According to r²SCAN+rVV10, a Pca2_1 HfO2 (101) slab in vacuum (3 cation layers) (polar axis: c, adsorbates: none, face labels: as-cut polarization) (remark: not checked against measurements; the film left that phase as it relaxed, and what it became depends on the search) has an avg. bond length (cation layer no. 1 from the +P surface) of 2.051 Å, an avg. bond length (cation layer no. 2 from the +P surface) of 2.081 Å and an avg. bond length (cation layer no. 3 from the +P surface) of 2.051 Å.
At the r²SCAN+rVV10 level, a Pca2_1 ZrO2 (001) slab in vacuum (8 cation layers) (polar axis: c, adsorbates: none, face labels: as-cut polarization) (remark: not checked against measurements; the film left that phase as it relaxed, and what it became depends on the search) shows an avg. bond length (cation layer no. 1 from the +P surface) of 2.065 Å, an avg. bond length (cation layer no. 2 from the +P surface) of 2.126 Å, an avg. bond length (cation layer no. 3 from the +P surface) of 2.137 Å, an avg. bond length (cation layer no. 4 from the +P surface) of 2.139 Å, an avg. bond length (cation layer no. 5 from the +P surface) of 2.139 Å and an avg. bond length (cation layer no. 6 from the +P surface) of 2.135 Å.
At the r²SCAN+rVV10 level, a t-Hf0.5Zr0.5O2 (101) slab in vacuum (P42/nmc, 5 cation layers) (indexed on a 3.6 × 3.6 × 5.2 Å cell, Hf and Zr in alternate planes, with 1 × (3 O replaced by 2 N) on each face per 45 Å² cell) (remark: not checked against measurements; it may have no barrier to the lower form; only metastable) shows an average bond distance in metal layer 1 counting from the face with the higher vacuum energy of 2.140 Å, an average bond distance in metal layer 2 counting from the face with the higher vacuum energy of 2.147 Å, an average bond distance in metal layer 3 counting from the face with the higher vacuum energy of 2.145 Å, an average bond distance in metal layer 4 counting from the face with the higher vacuum energy of 2.178 Å and an average bond distance in metal layer 5 counting from the face with the higher vacuum energy of 2.118 Å.